DFT results

| formula | space group | case | functional | remark | electron affinity χ [eV] | measured |
|---|---|---|---|---|---|---|
| YLuO3 | P3m1 | (11-20) surface, 3.6 Å film | PBE | - | 2.0 | - |
| tin monosulfide(010) surface | Pnma, No. 62 | 4.0 Å film | PBE0@PBE | - | 3.4 | SnS (Pnma): electron affinity = 3.65 eV (single crystal, 300 K, XPS and IPES) |
| wurtzite SiGe | P63mc | (10-10) surface, 16.9 Å film, hydrogen-capped | PBE | - | 3.7 | - |
| orthorhombic tridymite (silica) | C222₁, No. 20 | (110)-oriented surface, 13.2 Å film | PBE | - | 4.9 | SiO2 (amorphous): electron affinity = 0.9 eV (298 K) |
| indium nitride(110) surface | F-43m, No. 216 | 14.1 Å film | PBEsol | - | 4.9 | InN (P63mc): electron affinity = 5.8 eV (approximate) |
| tetragonal hafnia(100) surface | - | 3.6 Å film | PBE | - | 2.4 | HfO2 (phase not stated): electron affinity = 2.7 eV |
| ceria (CeO2) | Fm-3m | (111) surface, 9.3 Å film | PBE | - | 4.5 | CeO2 (Fm-3m): electron affinity = 4 eV (from conduction band minimum versus vacuum) |
| lead(II) bromide | - | 2D sheet | HSE06 | - | 4.1 | - |
| zincblende aluminum arsenide(110) surface | F-43m, No. 216 | 10.1 Å film | PBEsol+D3(BJ)-ATM | - | 4.7 | AlAs (zincblende, F-43m): electron affinity = 3.5 eV (298 K) |
| InAl₂BP₄(11-20) surface | P3m1, No. 156 | 5.6 Å film | r²SCAN | - | 4.7 | - |
| SnSi3C4 | P3m1 | (11-20) surface, 6.4 Å film | PBEsol | - | 4.4 | - |
| Sn3SiS4Se4 | - | sheet | HSE06@PBE | doubtful | 5.5 | - |
| Bi2Te2Se | - | sheet | PBE | - | 4.6 | - |
| CsTlI₂(10-10) surface | P-3m1, No. 164 | 9.0 Å film | PBEsol | - | 2.6 | - |
| calcium nitride hydride(10-10) surface | P-3m1, No. 164 | 12.0 Å film | PBEsol | - | 1.4 | - |
| 1T-platinum diselenide | P-3m1, No. 164 | 2D sheet, 1 layer | r2SCAN+rVV10 | - | 4.4 | - |
| NaAlSi | - | slab cut parallel to the (100) plane, about 8 Å thick | PBEsol | - | 3.3 | - |
| GaAl₂P₂As(010) surface | Imm2, No. 44 | 11.8 Å film | PBEsol | - | 4.3 | - |
| MgHf₂O₅(010) surface | Cmcm, No. 63 | 10.3 Å film | LAK | - | 3.7 | - |
| CdTe | - | (110) film, about 12 Å thick | r²SCAN | - | 3.9 | - |
| Al₅GaN₆ | - | slab cut parallel to the (10-10) plane, about 9 Å thick ({11-20} on the underlying hexagonal axes), with In for the outermost Al | r²SCAN | - | 3.7 | - |
| GeSi₃O₈(001) surface | Immm, No. 71 | 9.2 Å film | HSE06@PBE | - | 4.9 | - |
| wurtzite AlP | P63mc | (10-10) surface, 6.7 Å film | PBEsol | - | 4.0 | - |
| BiSb₃Te₆ | - | 2D sheet | AM05 | - | 4.0 | - |
| tantalum arsenide(100) surface | I4₁md, No. 109 | 6.9 Å film | LAK | - | 4.8 | - |
| hafnium silicate(110) surface | F-43m, No. 216 | 8.7 Å film | PBEsol | - | 5.1 | - |
| ZrO2 | P42/nmc | (100) surface, 5.4 Å film | PBE | - | 2.2 | ZrO2 (phase not stated): electron affinity = 2.07 eV |
| ZrTiN₂I₂ | Pmm2, No. 25 | 2D sheet, 1 layer | PBE | doubtful | 4.9 | - |
| SrCl2 | - | (010) film, about 13 Å thick, with Br for the outermost Cl | PBE | - | 2.8 | - |
| GaAl₂As₃ | - | slab cut parallel to the (100) plane, about 8 Å thick ({110} on the underlying cubic axes) | PBE | - | 4.1 | - |
| ZrSiC₂(10-10) surface | P6₃mc, No. 186 | 14.3 Å film | PBE | - | 3.0 | - |
| CuYOS(11-20) surface | R3m, No. 160 | 7.6 Å film | PBEsol | - | 2.4 | - |